Simulation summary

1. near-interface Al_Ga plus H in an a-SiO2/a-InGaZnO4 stack, 0.3 Å into the amorphous InGaZnO4 from interface 1: HSE06 (remark: one site in one model; not checked against measurements) H binding energy with EF at the valence band edge of a-InGaZnO4 (free-atom reference, positive = bound) 5.68 eV, energy required to remove the H atom to a free atom, with the Fermi level at midgap of amorphous InGaZnO4 4.37 eV, energy required to remove the H atom to a free atom, with the Fermi level at the CBM of amorphous InGaZnO4 3.06 eV